Computed values

* KPrS<sub>2</sub> [R-3m, no. 166], (0001)-oriented surface, a half-occupied layer of K termination above S, from the bulk band edges: hybrid DFT (HSE06) (remark: 4f levels left out) ionization energy 2.92 eV
* YOF [P21/c], F on O's site: r2SCAN with HSE06 band edges unpaired electrons (charge +1) 0.00, unpaired electrons (charge 0) 1, unpaired electrons (charge -1) 0.00
* Hf<sub>2</sub>Pd<sub>2</sub>AlSb [I-42d, no. 122], interstitial H atom: r2SCAN with HSE06 band edges (remark: further charges may be stable) transition level above valence band (+1/-1) 0.66 eV, transition level below conduction band (+1/-1) 0.02 eV
* CsCd<sub>4</sub>As<sub>3</sub> [P4/mmm, no. 123], (102)-oriented surface, Cd termination above Cd and As: r2SCAN+rVV10 outer atoms move out from slab middle (Cd) -0.64 Å
* 2H-MoS<sub>2</sub>, interstitial K atom: hybrid DFT (HSE06) transition level above valence band (+1/0) 1.36 eV, transition level below conduction band (+1/0) 0.09 eV
* Y<sub>2</sub>MgZn<sub>4</sub> [C2/m, no. 12], (010)-oriented surface, Y<sub>2</sub>MgZn<sub>4</sub> termination above Y<sub>2</sub>MgZn<sub>4</sub>: DFT (r2SCAN) outer atoms move out from slab middle (Y) 0.02 Å, outer atoms move out from slab middle (Mg) 0.06 Å, outer atoms move out from slab middle (Zn) 0.00 Å
* m-ZrO<sub>2</sub>, Cl on the O site adjacent to Ge on the Zr site: PBE0 binding energy (positive if they attract) (Cl_O(+1) + Ge_Zr(0) → Cl_O–Ge_Zr(+1)) 1.29 eV, binding energy (positive if they attract) (Cl_O(+1) + Ge_Zr(-2) → Cl_O–Ge_Zr(-1)) 1.06 eV
* Ba<sub>2</sub>LaInSe<sub>4</sub> [P2/m, no. 10], (111)-oriented surface, Se termination above Ba<sub>2</sub>LaInSe<sub>2</sub>: r2SCAN+rVV10 surface energy 0.40 J/m²
* Ca2Sb2S5 [P21/c], (001) surface, ending in Sb over S, Sb and S, from the bulk band edges: r2SCAN+rVV10 ionization energy 5.39 eV
* Y6Ag5Au [Cmmm], (001) surface, ending in 3 Y over 3 Ag: DFT (r2SCAN) work function 3.27 eV
* Sr6In2N [Fm-3m], (110) surface, ending in 2 Sr over Sr2In2N: DFT (r2SCAN) moment within spheres of topmost atoms (In) 0.20 μB
* BaSrPtGa [R3m, no. 160]: r2SCAN+rVV10 exfoliation energy 35.0 meV/Å², exfoliation energy 149 meV/atom, exfoliation energy from a better stacking 35.7 meV/Å², layer states at Fermi level 1.00 per eV per atom, layer step in vacuum level 0.05 eV